formula, space group, theory, remark, result
Pt₂NiSi₄, "R-3m, rhombohedral", SevenNet-0 (machine-learned potential), -, elastic constant C11 130.7 GPa; elastic constant C12 124.8 GPa; elastic constant C13 118.0 GPa; elastic constant C33 281.4 GPa; elastic constant C44 8.61 GPa
Mn2Ni4Au2N, I4/mmm, SevenNet-l3i5 (machine-learned potential), not the ground state, elastic constant C11 170.1 GPa; elastic constant C12 185.3 GPa; elastic constant C13 153.4 GPa; elastic constant C33 186.9 GPa; elastic constant C44 48.73 GPa
Mn2ZnGa, Fm-3m, PET-OMat-S (machine-learned potential), -, elastic constant C11 117.1 GPa; elastic constant C12 130.0 GPa; elastic constant C44 93.76 GPa
Ba₂LuWO₆, "Fm-3m, cubic", PET-OMat-S (machine-learned potential), -, elastic constant C11 32.97 GPa; elastic constant C12 194.6 GPa; elastic constant C44 69.77 GPa
HoOH, "F-43m, cubic", GGA-PBEsol, doubtful, elastic constant C11 200.2 GPa; elastic constant C12 37.04 GPa; Poisson's ratio (Hill) 0.170
CoNi₃, "R-3m, rhombohedral", r²SCAN, doubtful: a label or description may not fit the structure that was computed, elastic constant C11 320.0 GPa; elastic constant C12 184.7 GPa; elastic constant C13 103.7 GPa; elastic constant C33 374.3 GPa; elastic constant C44 -7.83 GPa
Zr3Ir, Pm-3n, PET-OMat-S (machine-learned potential), doubtful: the cell is unstable against strain in DFT, elastic constant C11 206.5 GPa; elastic constant C12 104.3 GPa; elastic constant C44 -1.43 GPa
Pb₂Ta₁₅O₃₂, "R-3, rhombohedral", GGA-PBEsol, doubtful: the cell is unstable against strain in DFT, elastic constant C11 214.3 GPa; elastic constant C12 58.49 GPa; elastic constant C13 74.92 GPa; elastic constant C33 154.8 GPa; elastic constant C44 -118.0 GPa
Rb₂MoWBr₁₂, "R-3m, rhombohedral", PET-OMat-S (machine-learned potential), -, elastic constant C11 5.68 GPa; elastic constant C12 5.65 GPa; elastic constant C13 4.90 GPa; elastic constant C33 14.95 GPa; elastic constant C44 3.11 GPa; max. Γ phonon freq. (computed cell) 220.1 cm^-1